{"formula": "tetragonal GeMg3Pt12", "sg": "P4/mmm", "xc": "r2SCAN", "lattice constant a [Å]": 3.920, "lattice constant c [Å]": 15.77}
{"formula": "triclinic GaInTe3", "sg": "P1", "case": "V_In⁰, 30-atom cell, from the pure elements", "xc": "r2SCAN", "formation energy [eV]": 1.97}
{"formula": "(100) tetragonal gallium(III) arsenide surface", "sg": "P42/mnm", "case": "17.3 Å film", "xc": "SCAN+rVV10", "remark": "doubtful: it includes the strain energy of another functional's geometry", "surface energy [J/m²]": 0.54, "experimental value": "GaAs (F-43m): surface energy = 0.76 J/m² ((110) face, fracture surface energy)"}
{"formula": "tau4-Al3FeSi2", "sg": "Pbcn", "case": "Ge_Si, 1 in 8", "xc": "PBEsol", "substitution energy [eV]": 0.25}